Calculated properties

* B3 aluminum arsenide, Fe atom occupying an Al lattice site (FeAl), neutral charge state, spin magnetic moment 5 μ_B: GGA-PBEsol Fe–As interatomic distance (4 closest As neighbours) 2.40 Å, force constant k of the Fe–As stretch (4 nearest As atoms) 5.5 eV/Å²